Computed values

In2AlN3 [I-4m2], on the lattice of Ga2AlN3; PBEsol; mean nearest-neighbor separation 1.899 angstrom; mean bond length between the In site and its 4 nearest neighbours 2.007 angstrom
m-HfO2, +3% uniaxial deformation along [010], cell otherwise fixed; PBE; mean nearest-neighbor separation 2.102 angstrom; minimum first-shell coordination distance d_min of O 2.070 angstrom; distance from oxygen to the furthest atom in its first coordination sphere 2.328 angstrom
V2MnCuSe7 [C2], in the CuMnV2S7 lattice; PBEsol; mean nearest-neighbor separation 2.347 angstrom; average distance from the Se site to its first coordination shell 2.430 angstrom
HfV2C2Si [P3m1], -3.6% biaxial strain in the (0001) plane, other dimensions held; PBE; mean nearest-neighbor separation 2.144 angstrom; minimum first-shell coordination distance d_min of C 1.985 angstrom; distance from carbon to the furthest atom in its first coordination sphere 2.177 angstrom
MgGaScO4 [R3m], +4.5% equibiaxial strain in (10-10), other strain components zero; PBE; mean nearest-neighbor separation 2.041 angstrom; minimum first-shell coordination distance d_min of O 1.955 angstrom; distance from oxygen to the furthest atom in its first coordination sphere 2.250 angstrom
GeSi3C3Sn [P3m1], +3% equibiaxial strain in (0001), other strain components zero; PBEsol; mean nearest-neighbor separation 1.980 angstrom; minimum first-shell coordination distance d_min of Si 1.892 angstrom; distance from silicon to the furthest atom in its first coordination sphere 2.074 angstrom
YSc2InN4 [P2/m], +3% shear strain between [100] and [010]; PBEsol; mean nearest-neighbor separation 2.261 angstrom; minimum first-shell coordination distance d_min of N 2.231 angstrom; distance from nitrogen to the furthest atom in its first coordination sphere 2.398 angstrom
ordered In0.375Ga0.625Te0.375Se0.625 [P3m1], +3% equibiaxial strain in (0001), other strain components zero; PBE+D3(BJ); mean nearest-neighbor separation 2.619 angstrom; minimum first-shell coordination distance d_min of Se 2.579 angstrom; distance from selenium to the furthest atom in its first coordination sphere 2.682 angstrom
Sc2SeTe2, sheet; PBE; mean nearest-neighbor separation 2.845 angstrom; out-of-plane distance between the outermost atoms 6.686 angstrom; unit cell dimension a 4.018 angstrom; mean bond length between the Sc site and its 6 nearest neighbours 2.859 angstrom
ordered FeGe1.5Si0.5 [Fmm2], sheared by +4.5% between the [001] and [010] axes; PBEsol; mean nearest-neighbor separation 2.455 angstrom; minimum first-shell coordination distance d_min of Ge 2.459 angstrom; distance from germanium to the furthest atom in its first coordination sphere 3.176 angstrom
Sn3ZnO4 [P4mm], in the CdSn3O4 lattice; PBE+D3(BJ); mean nearest-neighbor separation 2.170 angstrom; mean bond length between the Zn site and its 4 nearest neighbours 2.019 angstrom
FeZrCa2O6 [Fm-3m], in the Ba2ZrFeO6 lattice; PBE (remark: doubtful); mean nearest-neighbor separation 2.181 angstrom; mean bond length between the Ca site and its 12 nearest neighbours 2.898 angstrom
ordered Ta0.5Nb0.5C [P-6], in the TaNbN2 lattice; PBE; mean nearest-neighbor separation 2.131 angstrom; mean bond length between the C site and its 5 nearest neighbours 2.149 angstrom
TiSiO4 [F-43m], on the lattice of GeSiO4; PBEsol; mean nearest-neighbor separation 1.610 angstrom; mean bond length between the Ti site and its 4 nearest neighbours 1.744 angstrom
GeTiO4 [P63mc], on the lattice of GeSiO4; r²SCAN; mean nearest-neighbor separation 1.638 angstrom; mean bond length between the Ti site and its 4 nearest neighbours 1.686 angstrom
Hf5CN4 [R-3m], +1.5% uniaxial deformation along [1-100], cell otherwise fixed; PBE; mean nearest-neighbor separation 2.274 angstrom; minimum first-shell coordination distance d_min of N 2.268 angstrom; distance from nitrogen to the furthest atom in its first coordination sphere 2.349 angstrom
LuLa3O6 [Pm], sheared by +5.4% between the [001] and [010] axes; PBE; mean nearest-neighbor separation 2.295 angstrom; minimum first-shell coordination distance d_min of Lu 2.156 angstrom; distance from lutetium to the furthest atom in its first coordination sphere 2.426 angstrom
Na4TiSiF12 [R-3m], on the lattice of Na4MnSiF12; PBEsol; mean nearest-neighbor separation 1.972 angstrom; mean bond length between the Ti site and its 6 nearest neighbours 1.861 angstrom
1T-SnSe2 [P-3m1], sheared by +6.75% between the [11-20] and [1-100] axes; PBE+D3(BJ); mean nearest-neighbor separation 2.686 angstrom; minimum first-shell coordination distance d_min of Sn 2.686 angstrom; distance from tin to the furthest atom in its first coordination sphere 2.771 angstrom
Ti2MoPtSi4 [Pm], +3% biaxial strain in the (001) plane, other dimensions held; r²SCAN; mean nearest-neighbor separation 2.488 angstrom; minimum first-shell coordination distance d_min of Mo 2.561 angstrom; distance from molybdenum to the furthest atom in its first coordination sphere 2.830 angstrom
MoTi3Si3Ge [Pm], -3% uniaxial deformation along [100], cell otherwise fixed; r²SCAN; mean nearest-neighbor separation 2.562 angstrom; minimum first-shell coordination distance d_min of Ge 2.612 angstrom; distance from germanium to the furthest atom in its first coordination sphere 2.871 angstrom
VTiO4 [Pc], sheared by +1.12% between the [001] and [010] axes; PBEsol; mean nearest-neighbor separation 1.854 angstrom; minimum first-shell coordination distance d_min of Ti 1.846 angstrom; distance from titanium to the furthest atom in its first coordination sphere 2.134 angstrom
Pt4ZrCa [F-43m], in the BaZrPt4 lattice; PBEsol; mean nearest-neighbor separation 2.867 angstrom; mean bond length between the Ca site and its 16 nearest neighbours 3.217 angstrom
Ni2Pt3CoFe2 [Pmm2], sheared by +4.5% between the [001] and [010] axes; PBE; mean nearest-neighbor separation 2.570 angstrom; minimum first-shell coordination distance d_min of Fe 2.549 angstrom; distance from iron to the furthest atom in its first coordination sphere 2.792 angstrom